Calculated properties

C at the Σ17 (410)[001] symmetric tilt grain boundary in fcc Cu, interstitial, 3.79 solute atoms per nm² / LAK + Landauer transport (remark: the same calculation in r2SCAN missed its lab check on pure metals' clean boundaries; may not be converged) / solute-induced increase in specific grain boundary resistance 0.431 fΩ m² / Sharvin-corrected specific resistance 0.564 fΩ m² / average probability of electron reflection 39.0 % / Landauer conductance per unit area 0.6909 ×10¹⁵ S/m²
bcc Mo Σ9 (221)[11̄0] symmetrical tilt grain boundary containing Zn, substitutional at Mo site, 1.12 solute atoms/nm² / PBEsol + Landauer transport (remark: the same calculation in r2SCAN missed its lab check on pure metals' clean boundaries; may not be converged) / solute-induced increase in specific grain boundary resistance -0.020 fΩ m² / Sharvin-corrected specific resistance 0.825 fΩ m² / average probability of electron reflection 50.5 % / Landauer conductance per unit area 0.6123 ×10¹⁵ S/m²
O at the asymmetric 82° grain boundary (-1 3 -2)/(-1 0 1) in C54 TiSi2, lowest arrangement found, 4.97 solute atoms per nm², with a the shortest axis and c the longest / LAK + Landauer transport (remark: the same calculation in r2SCAN missed its lab check on pure metals' clean boundaries; the solute changed the boundary's structure; a lower structure may exist) / solute-induced increase in specific grain boundary resistance 0.41 fΩ m² / Sharvin-corrected specific resistance 2.38 fΩ m² / average probability that an electron coming from the (1̄ 3 2̄) grain is reflected 60.0 % / average probability that an electron coming from the (1̄ 0 1) grain is reflected 60.9 % / Landauer conductance per unit area 0.2535 ×10¹⁵ S/m²
Σ5 (310)[001] symmetrical tilt grain boundary of CsCl-type NiAl with interstitial fluorine, areal solute density 1.29 atoms/nm² / PBEsol + Landauer transport (remark: the same calculation in r2SCAN missed its lab check on pure metals' clean boundaries) / solute-induced increase in specific grain boundary resistance 0.083 fΩ m² / Sharvin-corrected specific resistance 0.639 fΩ m² / average probability of electron reflection 39.1 % / Landauer conductance per unit area 0.6126 ×10¹⁵ S/m²
substitutional Sn on Al sites at the θ-CuAl₂ (101)[010] symmetric tilt boundary, areal solute density 4.34 atoms/nm² / PBEsol + Landauer transport (remark: the same calculation in r2SCAN missed its lab check on pure metals' clean boundaries; a lower structure of the clean boundary exists; may not be converged) / solute-induced increase in specific grain boundary resistance 0.068 fΩ m² / Sharvin-corrected specific resistance 0.706 fΩ m² / average probability of electron reflection 41.7 % / Landauer conductance per unit area 0.5903 ×10¹⁵ S/m²
Mg at the Σ5 [001] symmetric tilt grain boundary with (210) boundary plane in fcc Ir, substitutional at Ir site, 6.05 solute atoms/nm² / r²SCAN + Landauer transport (remark: this method missed its lab check on pure metals' clean boundaries; may not be converged) / solute-induced increase in specific grain boundary resistance 0.507 fΩ m² / Sharvin-corrected specific resistance 0.963 fΩ m² / average probability of electron reflection 66.4 % / Landauer conductance per unit area 0.6893 ×10¹⁵ S/m²
interstitial O at the asymmetric 52.2° grain boundary (3 -4 0)/(2 -11 10) (Σ75) in fcc Rh, site ranked 1 of 164 from the most stable by a learned potential, 0.92 solute atoms per nm² / r²SCAN + Landauer transport (remark: this method missed its lab check on pure metals' clean boundaries) / solute-induced increase in specific grain boundary resistance 0.012 fΩ m² / Sharvin-corrected specific resistance 0.426 fΩ m² / average probability that an electron coming from the (3 4̄ 0) grain is reflected 50.1 % / average probability that an electron coming from the (2 1̄1 10) grain is reflected 49.6 % / Landauer conductance per unit area 1.168 ×10¹⁵ S/m²
Cu substituting for Al at the Σ3 (112)[1-10] symmetric tilt grain boundary in L12 Al3Sc, 1.22 solute atoms per nm² / r²SCAN + Landauer transport (remark: this method missed its lab check on pure metals' clean boundaries; the solute hardly binds there; the solute's site lies off the boundary plane; may not be converged) / solute-induced increase in specific grain boundary resistance 0.2 fΩ m² / Sharvin-corrected specific resistance 1.98 fΩ m² / average probability of electron reflection 52.6 % / Landauer conductance per unit area 0.2661 ×10¹⁵ S/m²
magnesium at a Σ3 (112)[11̄0] symmetrical tilt grain boundary in face-centered cubic aluminum, substitutional at Al site, 2.56 solute atoms/nm² / LAK + Landauer transport (remark: the same calculation in r2SCAN missed its lab check on pure metals' clean boundaries; the solute changed the boundary's structure; may not be converged) / solute-induced increase in specific grain boundary resistance 0.002 fΩ m² / Sharvin-corrected specific resistance 0.353 fΩ m² / average probability of electron reflection 32.9 % / Landauer conductance per unit area 0.9307 ×10¹⁵ S/m²
O interstitial at the asymmetric 22° (10 9̄ 1̄ 7)/(5 1̄1 6 7) grain boundary in hcp Ru, stability rank 70 (of 136 sites, from the most stable down) by ML interatomic potential, 0.84 solute atoms per nm² of area / PBEsol + Landauer transport (remark: the same calculation in r2SCAN missed its lab check on pure metals' clean boundaries) / solute-induced increase in specific grain boundary resistance 0.066 fΩ m² / Sharvin-corrected specific resistance 0.733 fΩ m² / average probability that an electron coming from the (10 9̄ 1̄ 7) grain is reflected 53.1 % / average probability that an electron coming from the (5 1̄1 6 7) grain is reflected 54.2 % / Landauer conductance per unit area 0.7321 ×10¹⁵ S/m²
B-for-Si substitution at the (101) twin boundary of MnP-structure NiSi, areal solute density 0.99 atoms/nm² / LAK + Landauer transport (remark: the same calculation in r2SCAN missed its lab check on pure metals' clean boundaries; a lower structure may exist; may not be converged) / solute-induced increase in specific grain boundary resistance 0.17 fΩ m² / Sharvin-corrected specific resistance 1.92 fΩ m² / average probability of electron reflection 54.3 % / Landauer conductance per unit area 0.2825 ×10¹⁵ S/m²
interstitial H at the Σ9 (221)[1-10] symmetric tilt grain boundary in CsCl-type RuAl, 3.75 solute atoms per nm² / LAK + Landauer transport (remark: the same calculation in r2SCAN missed its lab check on pure metals' clean boundaries; may not be converged) / solute-induced increase in specific grain boundary resistance 0.143 fΩ m² / Sharvin-corrected specific resistance 1.04 fΩ m² / average probability of electron reflection 59.0 % / Landauer conductance per unit area 0.5650 ×10¹⁵ S/m²
O at the Σ7 (321)[-111] symmetric tilt grain boundary in bcc W, interstitial, 1.06 solute atoms per nm² / PBEsol + Landauer transport (remark: the same calculation in r2SCAN missed its lab check on pure metals' clean boundaries; may not be converged) / solute-induced increase in specific grain boundary resistance 0.070 fΩ m² / Sharvin-corrected specific resistance 1.18 fΩ m² / average probability of electron reflection 51.8 % / Landauer conductance per unit area 0.4403 ×10¹⁵ S/m²